PBEsol ΔSCF on r2SCAN+rVV10 geometries gives a Si atom (in H2ISi; bonded to 2 H and I, and to Cl of the surface) of reacted SiH2I2 (split into ClH2ISi (with Cl from the slab, with no bond to the surface) and I (on Si)) on Si(100)-(2×1), with one Cl on each dimer atom (coverage 0.85 per nm²) (remark: not checked against measurements; other products may be lower) a core-level Si 2p3/2 binding-energy shift (relative to Si bonded to 2 H and 2 I in gaseous SiH2I2) of -0.51 eV.
PBEsol ΔSCF on r2SCAN+rVV10 geometries predicts that a Si atom (bonded to 3 Cl and Si; one of 2 alike) of intact adsorbed Si2Cl6 on Ir(111)-(2×2) with 0.25 ML of O in fcc sites (surface coverage 0.98 nm⁻²) (remark: not checked against measurements; at best metastable, as a reacted form is lower) has a core-level Si 2p3/2 binding-energy shift (relative to Si bonded to 3 Cl and Si in gaseous Si2Cl6, after adding the adsorbate-free surface's work function) of -0.96 eV.
r2SCAN ΔSCF on r2SCAN+rVV10 geometries predicts that a Si atom (in a molecule with no bond to the surface; bonded to 3 H and N) of intact adsorbed SiH3(NiPr2) on amorphous SiO2 with 4.1 OH per nm² (coverage 0.69 per nm²) (remark: not checked against measurements; one small patch, and a learned potential made the glass; the surface is metastable, as it has a lower form; at best metastable, as a reacted form is lower) has a core-level Si 2p3/2 binding-energy shift (relative to Si bonded to 3 H and N in gaseous SiH3(NiPr2)) of 0.40 eV, an initial-state part of the Si 2p3/2 shift (relative to Si bonded to 3 H and N in gaseous SiH3(NiPr2)) of 1.00 eV and a final-state (screening) part of the Si 2p3/2 shift (relative to Si bonded to 3 H and N in gaseous SiH3(NiPr2)) of -0.60 eV.
PBEsol ΔSCF on r2SCAN+rVV10 geometries predicts that a Si atom (in CH3Cl2Si; bonded to C and 2 Cl, and to O of the surface) of reacted SiMeCl3 (split into CH3Cl2Si (on O) and Cl (with no bond to the surface)) on amorphous Al2O3 with 7.2 OH groups/nm² (surface coverage 0.90 nm⁻²) (remark: not checked against measurements; one small patch, and a learned potential made the glass; the surface is metastable, as it has a lower form; other products may be lower) has a core-level Si 2p3/2 binding-energy shift (relative to Si bonded to C and 3 Cl in gaseous SiMeCl3) of -1.57 eV.
r2SCAN ΔSCF on r2SCAN+rVV10 geometries predicts that a Si atom (bonded to 4 F, and to W of the surface) of intact adsorbed SiF4 on clean W(110) surface (surface coverage 0.88 nm⁻²) (remark: not checked against measurements; partly dissociated, with a bond stretched by over 18%; at best metastable, as a reacted form is lower) has a core-level Si 2p3/2 binding-energy shift (relative to Si bonded to 4 F in gaseous SiF4, after adding the adsorbate-free surface's work function) of -5.01 eV, an initial-state part of the Si 2p3/2 shift (relative to Si bonded to 4 F in gaseous SiF4, after adding the adsorbate-free surface's work function) of -0.86 eV and a final-state (screening) part of the Si 2p3/2 shift (relative to Si bonded to 4 F in gaseous SiF4, after adding the adsorbate-free surface's work function) of -4.15 eV.
r2SCAN ΔSCF on r2SCAN+rVV10 geometries predicts that a Si atom (in C2H6Si; bonded to 2 C, and to 2 Ru of the surface) of reacted SiMe3Cl (split into C2H6Si (on Ru), CH3 (on Ru) and Cl (on Al and Ru)) on clean RuAl(110) surface (surface coverage 1.00 nm⁻²) (remark: not checked against measurements; other products may be lower) has a core-level Si 2p3/2 binding-energy shift (relative to Si bonded to 3 C and Cl in gaseous SiMe3Cl, after adding the adsorbate-free surface's work function) of -3.09 eV, an initial-state part of the Si 2p3/2 shift (relative to Si bonded to 3 C and Cl in gaseous SiMe3Cl, after adding the adsorbate-free surface's work function) of 0.00 eV and a final-state (screening) part of the Si 2p3/2 shift (relative to Si bonded to 3 C and Cl in gaseous SiMe3Cl, after adding the adsorbate-free surface's work function) of -3.09 eV.
RPBE ΔSCF on r2SCAN+rVV10 geometries predicts that a Si atom (in ClH2Si; bonded to 2 H and Cl, and to 3 Mo of the surface) of the adsorbed product of the step SiH2Cl2 → SiH2Cl* + Cl* on clean Mo(110) surface (surface coverage 0.89 nm⁻²) (remark: not checked against measurements; the product may have lower forms) has a core-level Si 2p3/2 binding-energy shift (relative to Si bonded to 2 H and 2 Cl in gaseous SiH2Cl2, after adding the adsorbate-free surface's work function) of -3.89 eV.
PBEsol ΔSCF on r2SCAN+rVV10 geometries predicts that a Si atom (bonded to 2 Cl, and to 3 Cu of the surface) of intact adsorbed SiCl2 on clean Cu(111) surface (surface coverage 1.14 nm⁻²) (remark: not checked against measurements; at best metastable, as a reacted form is lower) has a core-level Si 2p3/2 binding-energy shift (relative to Si bonded to 2 Cl in gaseous SiCl2, after adding the adsorbate-free surface's work function) of -3.79 eV.